Crystal & Symmetry & Case & Theory & Result \\
\hline
Ru$_2$W$_3$CN$_4$ & P3m1 & constrained to the Ti$_2$W$_3$CN$_4$ lattice & WC & density of states within about 0.2 eV of the Fermi level 0.483 states/eV per atom \\
monoclinic Sn3SeTeS & C2, monoclinic & - & r²SCAN & mean distance from Te to its 6 nearest neighbours 3.144 Å; mean distance from S to its 6 nearest neighbours 2.995 Å \\